We ran r2SCAN on Cs2NaVI6 in #164 (+3% shear strain between [1-100] and [0001]) and found that its largest spin moment on one atom is 2.048 μB, its energy relative to the unstrained cell is 0.125 meV/atom and its shear stress is 0.037 GPa.